crystal, symmetry, case, method, remark, result
interstitial O near the interface of HfO2/SiO2 on Si(110), -, "0.9 Å into the amorphous SiO2 from interface 3, the second interface of SiO2 with HfO2, bonded to 1 Hf + 1 O + 1 Si at charge 0, bonded to 1 Hf + 1 Si at charge -2, Fermi level at the VBM of Si, against O2 molecules", DFT (r2SCAN), one site in one model; not checked against measurements, E_form(q = 0) 1.45 eV
a-InGaZnO4 with 6.9 surface OH sites per nm², -, "band of the bend of OH bonded to Ga (the lower in wavenumber of 2 such; one mode per cell), 1.2 nm² cell", rev-vdW-DF2, "such values missed their lab check in r2SCAN+rVV10; one small patch, and a learned potential made the glass", harmonic frequency 823 1/cm
Si(111) with a full monolayer of OH groups in on-top sites, -, "band of the Hf-O stretch of O bonded to Hf and Si (mixed with the motion of the slab's own bonds; one mode per cell) at the reacting site after the step O-H* + HfCl4 → O-HfCl3* + HCl, 1.2 nm² cell", r2SCAN+rVV10, an idealized termination; the product may have lower forms, harmonic frequency 466 1/cm; harmonic frequency of the deuterated isotopologue (D replacing H) 467 1/cm
chlorine-assisted abstraction N2H4* + Cl* → NH2NH* + HCl* on Rh(211) precovered with 5.6 Cl per nm², -, 1.07 nm² cell, r2SCAN+rVV10//rev-vdW-DF2, the same calculation in rev-vdW-DF2 missed its lab check on clean surfaces' barriers; the slab's lower magnetic state isn't used, "Ea relative to separately adsorbed reactants 1.67 eV; activation barrier for the back reaction starting from separately adsorbed products 0.88 eV; transition-state destabilization relative to the clean surface, both energies referenced to the gas (positive = less stable) 0.70 eV"
GaP, "F-43m, #216", "substitutional S on the P site at the P core of a Lomer dislocation, Burgers vector 1/2⟨110⟩, line along ⟨110⟩, glide plane (001), core structure: 5/7 ring, one defect per 15.4 Å of line", DFT (r2SCAN), "this method missed its lab check in Si; may be much too strong, as the cell's other dislocations add to the shear; includes the potential of a charged line, which depends on the cell; the crystal between the cell's cores is strongly sheared", binding energy to the dislocation in charge state +1 (positive = attractive) 0.10 eV
cubic GaAs, -, "Na atom occupying a Ga lattice site (Na_Ga), net spin 0 μB at charge 0 and 1 μB at charge -1", DD-r2SCAN, the spin is unsure; may be a broken-symmetry spin state, transition level ε(0/−) measured from the VBM 0.22 eV; transition level ε(0/−) measured down from the CBM 1.12 eV
Ti3SiC2, "P63/mmc, #194", "In diffusing by the vacancy mechanism, on Si's site, paired with a vacancy of Si", RPBE on r2SCAN geometries, not checked against measurements; activation energies built on it missed their lab check, migration energy in the (001) plane 0.88 eV; energy of the highest solute–vacancy exchange transition state above the lowest-energy solute–vacancy pair 0.88 eV
gaseous SiH2(NMe2)2, -, name: bis(dimethylamino)silane, binary-encounter-Bethe (BEB) theory on G0W0 levels//ωB97X-D3(BJ), not checked against measurements, electron-impact total ionization cross section (TICS) at 10 eV 0.434 Å²; electron-impact total ionization cross section (TICS) at 12 eV 1.08 Å²; electron-impact total ionization cross section (TICS) at 15 eV 3.05 Å²; electron-impact total ionization cross section (TICS) at 20 eV 7.80 Å²; electron-impact total ionization cross section (TICS) at 30 eV 14.7 Å²; electron-impact total ionization cross section (TICS) at 50 eV 20.2 Å²